polar orthorhombic (Pca21) HfO2 with Tb on 12.5% of the cation sites and compensating vacancies on 3.12% of the O sites, stress-free, one quasi-random Hf28Tb4O62 cell, single domain, axis 1 the long one and 3 along the polarization as counted from fluorite; r2SCAN+rVV10 (remark: not checked against measurements); piezoelectric tensor component e33 -0.78 C/m²; piezoelectric tensor component e31 -0.16 C/m²; piezoelectric tensor component e32 -1.09 C/m²; piezoelectric tensor component e15 0.24 C/m²; piezoelectric tensor component e24 0.66 C/m²
NiAl intermetallic in #221, self-supporting film (orientation (100), thickness 0.72 nm), 5 atomic layers, both faces Al-terminated, with 6.1 N atoms/nm² adsorbed in an ordered layer on the top face, 300 K, current along [010]; RPBE on rescaled r2SCAN geometries (remark: not checked against measurements); ballistic conductance per width G/W at -0.2 eV relative to the Fermi level 7.73 G₀/nm; ballistic conductance per width G/W at -0.1 eV relative to the Fermi level 7.29 G₀/nm; ballistic conductance per width G/W at +0.1 eV relative to the Fermi level 7.75 G₀/nm; ballistic conductance per width G/W at +0.2 eV relative to the Fermi level 7.34 G₀/nm
AuAl2 intermetallic in #225, randomly distributed Al vacancies, 5.8 per 100 lattice sites, or 9% of the Al sites; GGA-PBEsol; minimum Au–Au nearest-neighbor distance 4.09 Å; minimum interatomic distance r_min for Au-Al pairs 2.53 Å; minimum Al–Al nearest-neighbor distance 2.87 Å
polar orthorhombic (Pca21) ZrO2 with La on 6.25% of the cation sites and H on 3.12% of the anion sites, stress-free, one quasi-random Zr30La2O62H2 cell; r2SCAN+rVV10; mean static k value at fixed strain 25.2; clamped static relative permittivity along a (long axis) 21.5; εb at fixed strain (static) 26.6; κ along the polar axis c (static, fixed strain) 27.5
bare Mo(110) versus bare amorphous Al2O3, initial uptake of MoCl5 after the inhibitor (dimethylamino)trimethylsilane (100 Pa; a full layer wherever it stays), precursor at 10 Pa; transition-state theory on r2SCAN+rVV10 (no better than guessing on published processes) (remark: this method missed its lab check on sticking probabilities; first steps on ideal surfaces, not a film's selectivity; one patch of a glass that a learned potential made; this approach missed its lab check on selectivity; uptake on Mo(110) may be too high); log10 of the uptake rate on Mo(110) over that on bare Al2O3 (550 °C) 0.0
gas-phase dissociative electron attachment e⁻ + MeCHO → HCO + CH3⁻, parent molecule: acetaldehyde; B2GP-PLYP-D3(BJ)//ωB97X-D3(BJ) (remark: not checked against measurements); Eth (thermochemical, 0 K) 3.52 eV
neutral O atom interacting with a neutral Sr atom in vacuum, lowest electronic state found, classical scattering by the repulsive part of the potential, Sr striking O at rest, by laboratory energy; scalar-relativistic r2SCAN (remark: not checked against measurements); nuclear stopping cross section at 648 eV 442 eV Å²; nuclear stopping cross section at 1943 eV 811 eV Å²; nuclear stopping cross section at 6477 eV 1300 eV Å²; nuclear stopping cross section at 19430 eV 1730 eV Å²
parallel-aligned WSe2 bilayer undergoing in-plane interlayer translation from AbA BcB to AbA CaC registry, at +1% biaxial strain, sites lettered from the bottom, anions in capitals; LDA (remark: not checked against measurements); lattice parameter fixed to that of the isolated monolayer at the same strain 3.285 Å; change in the electrostatic potential offset (upper vacuum plateau minus lower) 144.5 mV; switchable out-of-plane polarization P_2D (half the absolute change in dipole per area) 0.640 pC/m; activation energy for interlayer sliding 19.53 meV per unit cell; energy barrier per unit area for interlayer sliding 2.090 meV Å⁻²; τ_max for interlayer sliding 564 MPa
reaction Rh(CH3CH(CH2)CH3)F* → RhF* + CH3CH(CH2)CH3* on Al/Rh-terminated RhAl(110); harmonic transition-state theory on rev-vdW-DF2 (remark: this method missed its lab check on barriers; further bonds break past the saddle); 200 °C forward rate constant, log10(k/s⁻¹) 4.3; 300 °C forward rate constant, log10(k/s⁻¹) 5.8; 400 °C forward rate constant, log10(k/s⁻¹) 6.9; 300 °C reverse rate constant per site at unit coverages, log10(k/s⁻¹) 11.2
AlAs in F-43m, in shear on (111) along [11-2], other stresses relaxed; r²SCAN (remark: this method missed its lab check; another distortion may set in much earlier); ideal shear strength (first maximum of the true stress) 6.80 GPa; ratio of ideal shear strength to shear modulus 0.187
AlH3Br(ads) on Mo(110); rev-vdW-DF2 (remark: a bond is so stretched that an adsorbate may be little more than its pieces; some starts fell apart, so it may be short-lived); net charge of the adsorbed species by Bader analysis -0.81 e; ΔΦ (after minus before adsorption) at one adsorbate per 1.12 nm² -0.09 eV; ω_max of the adsorbate (harmonic) 1886 1/cm
Ir(111) surface with a 1/4 ML (2×2) oxygen overlayer in fcc hollow sites, C atom (in CO; bonded to O, and to Ir of the surface; one of 2 alike) of reacted W(CO)6 (split into C4O4W (on Ir and O) and 2 × CO (on Ir)), coverage 0.98 per nm²; PBEsol ΔSCF on r2SCAN+rVV10 geometries (remark: its lab check passed, but had no case like this; other products may be lower); binding energy Eb of the carbon 1s level with respect to the Fermi energy after calibration to one experimental line 286.12 eV